{"formula": "Si-rich a-SiN:H with 13 at.% H (Si52N56H16 model)", "case": "reaction Si-N + HCl → Si-Cl + H-N of one molecule with one Si-N bond, at one 1.76 Å bond picked for a low product, with the attacked Si bonded to 1 H, 2 N and 1 Si, and the leaving N to 3 Si at angles of 119° and 125° to the bond", "xc": "r²SCAN on r²SCAN+rVV10 geometries", "remark": "not checked against measurements; the glass is a bond-switching model", "pre-reactive complex energy relative to the separated reactants (free molecule and empty glass) [eV]": -0.07}
{"formula": "amorphous SiOₓ with x = 1.75 (modelled as Si40O70)", "case": "reaction Si-O + HCl → Si-Cl + H-O of one molecule with one Si-O bond, at one 1.62 Å bond picked as typical, with the attacked Si bonded to 3 O and 1 Si, and the leaving O to 2 Si at an angle of 156° to the bond", "xc": "r²SCAN+rVV10", "remark": "not checked against measurements; the glass is a bond-switching model", "pre-reactive complex energy relative to the separated reactants (free molecule and empty glass) [eV]": 0.86}